Compound	Space group	Case	Method	Remark	Result
As2O2Te	No. 139	-	rMS-RPBEl	-	DOS near E_F (about ±0.2 eV) 0.132 states/eV per atom
L12 TiPt3	-	+2% uniaxial strain along [111]	PET-OMat-S (machine-learned potential)	without LO-TO splitting	ω_max(Γ) 174 cm⁻¹
MoAlB MAB phase	No. 63	-	optPBE-vdW	-	DOS near E_F (about ±0.2 eV) 0.237 states/eV per atom
zinc sulfide (ZnS)	No. 156	+1.8% shear strain between [0001] and [1-100]	DFT-PBEsol	-	strain energy E_s 0.570 meV/atom; tangential stress 0.528 GPa
ordered ZrS0.5Se0.5Te	No. 156	-	HSE06+D3(BJ)	-	elastic constant C33 61.81 GPa; elastic constant C44 20.91 GPa; ν_VRH 0.202
CsTlAg2Br3Cl	No. 1	-	DFT-r2SCAN	-	electron effective mass m* 1.45 m_0
CsRbAgSb	No. 40	-	DFT-PBEsol	-	atomic volume 38 A^3/atom
Pt2CuGa	Cmmm	-	PET-MAD-S 1.6 (machine-learned potential)	without LO-TO splitting	ω_max(Γ) 224 cm⁻¹